| formula | symmetry | case | experiment | theory | work function [eV] |
|---|---|---|---|---|---|
| tetragonal LuMnCoSi2 (103) | P4/nmm | - | - | r2SCAN | 4.03 |
| orthorhombic TcNi2B2 (114) | Pmmm | NSP calculation | - | r2SCAN | 5.24 |
| monoclinic GaSn3Sb (401) | C2/m | - | - | r²SCAN+rVV10 | 4.65 |
| rhombohedral Mn2Co3Ge (10-17) | R-3m | - | - | r2SCAN | 4.67 |
| rhombohedral Y2Mn3Ge (01-15) | R-3m | - | - | r2SCAN | 3.33 |
| tetragonal Mn2Ir3Al2 (001) | I4/mmm | - | - | r2SCAN | 2.94 |
| tetragonal In2Ge2Te (110) | I4_1/amd | - | - | r²SCAN+rVV10 | 4.53 |
| VCrAl | P-3m1 | (10-12) surface | - | r2SCAN | 3.86 |
| tetragonal W4Tc (321) | I4/m | - | - | r2SCAN | 4.26 |
| hexagonal TaFe2 (21-30) | P6_3/mmc | - | - | r2SCAN | 4.16 |
| Heusler ScAu2In (331) | - | - | - | r2SCAN | 4.34 |
| orthorhombic ScNi2Pd4 (151) | Cmmm | - | - | r2SCAN | 4.43 |
| Co2Be | I4/mmm | (100) surface | - | r2SCAN | 4.29 |
| rhombohedral Th2Mn3Al (01-15) | R-3m | - | - | r2SCAN | 3.42 |
| orthorhombic MgCoNi (110) | Imma | - | - | r2SCAN | 4.06 |
| B20 cobalt monosilicide (201) | P2_13 | NSP calculation | CoSi (P213): work function 4.87 eV (polycrystal) | PBEsol | 4.88 |
| trigonal CaCo2N2 (10-11) | P-3m1 | - | - | r2SCAN | 3.67 |
| V2P | P-62m | (20-21) surface | - | r2SCAN | 4.15 |
| cubic platinum monogermanide (100) | P2_13 | - | - | r2SCAN | 4.53 |
| Fe7Si | Pm-3 | (211) surface | - | r2SCAN | 4.12 |
| Nb6BeSn | Pm-3 | (111) surface | - | r2SCAN | 3.77 |
| hexagonal tungsten tetraboride (10-11) | P6_3/mmc | - | - | r2SCAN | 5.11 |
| WRe2C2 | P63/mmc | (10-15) surface | - | r2SCAN | 4.69 |
| orthorhombic HfMn2B4 (110) | Immm | - | - | r2SCAN | 4.26 |
| V6InGa | Pm-3 | (110) surface | - | r2SCAN | 3.69 |
| NiPt | I41/amd | (111) surface | - | r2SCAN | 4.92 |
| Sc4O | Cmce | (110) surface | - | r2SCAN | 3.36 |
| tetragonal LaTh3Cr8Si8 (001) | P4/mmm | - | - | r2SCAN | 2.53 |
| Nb3Mn3ZnSi2 | P-62m | (20-21) surface | - | r2SCAN | 4.29 |
| bcc iron (211) | Im-3m | - | Fe (Im-3m): work function 4.65 eV (polycrystal, preferred literature value) | r2SCAN | 4.03 |
| WGe2 | Pnma | (001) surface | - | r2SCAN | 4.72 |
| LiBC | I41md | (110) surface | - | r2SCAN | 2.59 |